A Ga atom (bonded to 5 O; to 4 O without the defect; 2.96 Å from the defect) at interstitial H (charge +1; as a hydroxyl; nearest metals Zn at 2.5 Å, In at 2.6 Å, Ga at 3.0 Å, In at 3.0 Å and In at 3.2 Å) in amorphous form of InGaZnO₄ was studied in HSE06 on r2SCAN geometries (remark: such values missed their lab check; a learned potential made the glass; includes a lasting rearrangement of the glass), where its ⁷¹Ga quadrupolar coupling constant C_Q equals 30.4 MHz.